First-principles data

With r²SCAN, we obtain for Ru₄Ag₄O₁₃ (space group R3̄m, No. 166) a heat of formation of -0.72 eV atom⁻¹.
Calculations on Mn3ScN4 (space group I4/mmm) with r²SCAN yield a shear modulus of 135 GPa and a Young's modulus (Y) of 330 GPa.
Calculations on KInSe (space group P63mc) with r2SCAN+rVV10 yield a magnetic moment of 0.00 Bohr magnetons per atom.
Calculations on CdInAlGeP4 (space group I-4) (start: r²SCAN) with GW (G₀W₀@r2SCAN) yield a calculated band gap of 1.86 eV.